Calculated properties

Q: What does WC give for TaP (I41md) (-1.6% uniaxial strain along [110])?
A: The mean atomic volume is 15.5 Å^3/atom.